HSE06 gives ordered Ba0.5Ca0.5S (P6_3/mmc) a calculated band-gap energy of 3.00 eV. vdW-DF-cx predicts that CaZrPd2 (P4/mmm) (remark: doubtful) has a density of states N(E) averaged over approximately E_F ± 0.2 eV of 0.650 states/eV per atom and a ⟨v_F⟩ of 4.277 10⁵ m/s.